Calculated properties

At the B3LYP-D4/C-PCM with no outer waters level, [Co(HO2)(H2O)5]²⁺(aq) (octahedral, quintet, ligand bound by 1 O, protonated at O; ligand, in any protonation state: peroxide) (remark: a ligand is largely a radical, so the oxidation state is only formal) shows an interatomic distance from Co to the ligand's O donor atom of 2.156 Å, a shortest cobalt–water bond length of 2.082 Å and a longest Co–O(H2O) bond of 2.163 Å.